DFT results

With r2SCAN+rVV10, we obtain for a Si atom (in C4H11O2Si; bonded to 2 O and C, and to O of the surface) of the adsorbed product of the step O-Si(nPr)(OMe)2* + H2O → O-Si(nPr)(OH)(OMe)* + MeOH (earlier: Si(nPr)(OMe)3 binds at O-H and loses OMe as MeOH) on a-SiO2 with OH coverage of 4.1 nm⁻² (θ = 0.69 nm⁻²) (remark: one small patch, and a learned potential made the glass; the surface is metastable, as it has a lower form; the product may have lower forms) a length of the shortest silicon–oxygen bond of 1.62 Å, a maximum Si–O bond length of 1.65 Å, a Si-C bond distance of 1.84 Å, a Si–O bond length to the surface of 1.65 Å and a z − z(top heavy atom of the adsorbate-free surface) of 0.8 Å.